Calculated properties

Task: estimate the DFT (r2SCAN) result for CoPd4Au (Pmmm).
Answer: intensity reflection coefficient at 450 nm 61 %, intensity reflection coefficient at 550 nm 66 %, intensity reflection coefficient at 633 nm 69 % and intensity reflection coefficient at 650 nm 69 %

Task: estimate the DFT (r2SCAN) result for La4Au (I4/mmm).
Answer: intensity reflection coefficient at 450 nm 66 %, intensity reflection coefficient at 550 nm 62 %, intensity reflection coefficient at 633 nm 61 % and intensity reflection coefficient at 650 nm 61 %

Task: estimate the DFT (r2SCAN) result for Zn$_{4}$AuMg (No. 216).
Answer: intensity reflection coefficient at 450 nm 75 %, intensity reflection coefficient at 550 nm 72 %, intensity reflection coefficient at 633 nm 72 % and intensity reflection coefficient at 650 nm 72 %

Task: estimate the DFT (r2SCAN) result for Sc2Rh3Zn2 (C2/m).
Answer: intensity reflection coefficient at 450 nm 42 %, intensity reflection coefficient at 550 nm 49 %, intensity reflection coefficient at 633 nm 56 % and intensity reflection coefficient at 650 nm 56 %

Task: estimate the DFT (r2SCAN) result for AlPd$_{4}$Sc$_{3}$ (No. 139).
Answer: intensity reflection coefficient at 450 nm 28 %, intensity reflection coefficient at 550 nm 35 %, intensity reflection coefficient at 633 nm 60 % and intensity reflection coefficient at 650 nm 65 %

Task: estimate the r2SCAN+rVV10 result for CuS$_{2}$F (No. 20).
Answer: intensity reflection coefficient at 450 nm 50 %, intensity reflection coefficient at 550 nm 53 %, intensity reflection coefficient at 633 nm 49 % and intensity reflection coefficient at 650 nm 49 %

Q: What does DFT (r2SCAN) give for V$_{5}$Si (No. 65)?
A: The intensity reflection coefficient at 450 nm is 55 %, the intensity reflection coefficient at 550 nm is 52 %, the intensity reflection coefficient at 633 nm is 53 % and the intensity reflection coefficient at 650 nm is 53 %.

Q: What does DFT (r2SCAN) give for Sn$_{4}$PdLa (No. 63)?
A: The intensity reflection coefficient at 450 nm is 60 %, the intensity reflection coefficient at 550 nm is 65 %, the intensity reflection coefficient at 633 nm is 65 % and the intensity reflection coefficient at 650 nm is 65 %.